{"compound": "acetylacetone (enol) adsorbed on a free monolayer of MoSe2", "system": "molecular adsorbate, areal density 0.66 nm⁻²", "method": "r2SCAN+rVV10", "minimum non-bonding separation of adsorbate H from surface Se [angstrom]": 2.99}
{"compound": "SiH(NMe2)3 adsorbed on a free monolayer of WSe2", "system": "molecular adsorbate, areal density 0.66 nm⁻²", "method": "r2SCAN+rVV10", "minimum non-bonding separation of adsorbate H from surface Se [angstrom]": 2.91}